Simulation summary

Pd4Ni (I4/mmm) by MACE-MPA-0 (machine-learned potential) → formation energy per atom 0.00 eV atom⁻¹
monoclinic lutetium scandium cobalt carbide Lu$_{2}$ScCo$_{3}$C$_{6}$ (#5) by MACE-MPA-0 (machine-learned potential) → formation energy per atom -0.41 eV atom⁻¹
tetragonal Sc$_{8}$Si$_{5}$C (#82) by r2SCAN meta-GGA → formation energy per atom -0.70 eV atom⁻¹
ZnSe (P6222) by rVV10 → formation energy per atom -0.53 eV atom⁻¹ [observed: ZnSe (F-43m): formation enthalpy -163 kJ/mol (298 K)]
trigonal intermetallic MgPd$_{3}$Pt$_{2}$ (#164) by HSE06 hybrid DFT → formation energy per atom -0.38 eV atom⁻¹
tetragonal sodium gallium selenide NaGaSe$_{2}$ (#122) by PET-MAD-S 1.6 (machine-learned potential) → formation energy per atom -1.02 eV atom⁻¹
monoclinic sodium tin hydride NaSnH (#11) by PET-MAD-S 1.6 (machine-learned potential) → formation energy per atom -0.15 eV atom⁻¹
BaAg2SiTe3Se (Cm) by rev-vdW-DF2 → formation energy per atom -0.58 eV atom⁻¹
monoclinic AlIn$_{2}$Se$_{2}$S$_{2}$ (#12) by AM05 (remark: doubtful: it includes the strain energy of another functional's geometry) → formation energy per atom -0.54 eV atom⁻¹
tetragonal ordered Pt$_{4}$PdZn$_{0.5}$Hg$_{0.5}$ (#139) by GGA-PBEsol → formation energy per atom -0.08 eV atom⁻¹
triclinic I$_{8}$Br$_{3}$Cl (#1) by optB86b-vdW (remark: doubtful: it includes the strain energy of another functional's geometry) → formation energy per atom -0.50 eV atom⁻¹
Cd2Zn2Se3Te (C2) by r2SCAN+D3(BJ) (remark: doubtful: it includes the strain energy of another functional's geometry) → formation energy per atom -0.70 eV atom⁻¹
triclinic AcAg$_{2}$BSe$_{3}$S (#1) by HSE06 hybrid DFT (remark: doubtful) → formation energy per atom -0.89 eV atom⁻¹
tetragonal calcium gold zinc germanide CaAuZn$_{2}$Ge (#107) by GGA-PBEsol → formation energy per atom -0.47 eV atom⁻¹
orthorhombic molybdenum tungsten hydride MoW$_{2}$H$_{3}$ (#63) by RPA@r2SCAN → formation energy per atom 0.17 eV atom⁻¹
tetragonal europium zinc gallium silicide EuZn$_{2}$GaSi (#107) by HSE06 hybrid DFT → formation energy per atom -0.40 eV atom⁻¹